{"formula": "tetragonal AlScGeSe", "sg": "No. 119", "xc": "TPSS", "volume [Å³/atom]": 20.3}